First-principles data

Task: estimate the harmonic transition-state theory on optB88-vdW//rev-vdW-DF2 result for the reaction MoCp(CO)2(NO)* → MoCp(CO)2* + NO* on Mo(110) precovered with 6.8 O per nm² (supercell area of 1.75 nm²) (remark: the same calculation in rev-vdW-DF2 missed its lab check on clean surfaces' barriers; an adsorbed state may be short-lived; only an estimate, as no saddle converged; may be too fast, as any rise to the separated fragments isn't counted).
Answer: log10(kf/s⁻¹) at 200 °C 2.2, log10(kf/s⁻¹) at 300 °C 4.1 and log10(kf/s⁻¹) at 400 °C 5.5

Task: estimate the harmonic transition-state theory on rev-vdW-DF2 result for cyclo[C(O)CCH₂CHCCCH₂CH₂]* + O* → cyclo[C(O)CCHCHCCCH₂CH₂]* + OH* on Ir(100) (remark: this method missed its lab check on barriers).
Answer: common logarithm of the rate constant of the forward reaction in s⁻¹ per site, at 200 °C and unit coverages 0.4, common logarithm of the rate constant of the forward reaction in s⁻¹ per site, at 300 °C and unit coverages 2.6, common logarithm of the rate constant of the forward reaction in s⁻¹ per site, at 400 °C and unit coverages 4.2 and log10 of the reverse rate constant in s⁻¹ at 300 °C, per site at unit coverages 1.2

Q: What does harmonic transition-state theory on rev-vdW-DF2 give for the reaction AlH3(N(CH3)3)* → AlH3* + N(CH3)3* on Ru(0001) precovered with 2.5 acac per nm² (1.59 nm² cell, acac: acetylacetonate) (remark: this method missed its lab check on clean surfaces' barriers; the barrier may be too high, as the path starts above the reactants' lowest state; only an estimate, as no saddle converged; may be too fast, as any rise to the separated fragments isn't counted)?
A: The log10(kf/s⁻¹) at 200 °C is -7.5, the log10(kf/s⁻¹) at 300 °C is -3.7, the log10(kf/s⁻¹) at 400 °C is -1.1 and the log10 of the reactive uptake coefficient at 300 °C, excluding site blocking by the layer is 0.0.